Formula & Symmetry & Theory & Remark & net spin moment [μB/atom] \\
\hline
InMo$_{6}$Ta$_{6}$Mg$_{4}$GeC$_{9}$ & #1 & DFT-r2SCAN & - & 0.00 \\
intermetallic Hf$_{7}$Ti$_{2}$Bi$_{6}$ & #165 & DFT-r2SCAN & - & 0.00 \\
La$_{3}$Ge$_{2}$ (lanthanum germanide) & #148 & DFT-r2SCAN & the magnetic order is undecided & 0.17 \\
GdCu8Cd3GaGe3Te4Se12 & Pm & r²SCAN+rVV10 & the magnetic order is undecided & 0.22 \\
Ac3AgSiSe7 & P63 & r²SCAN+rVV10 & - & 0.00 \\
Sr$_{3}$YBiSe$_{3}$ (strontium yttrium bismuth selenide) & #217 & DFT-r2SCAN & - & 0.00 \\
intermetallic Ti$_{2}$Au$_{2}$Zn & #139 & DFT-r2SCAN & - & 0.00 \\
In$_{2}$Nb$_{4}$N$_{3}$ (indium niobium nitride) & #187 & DFT-r2SCAN & - & 0.00 \\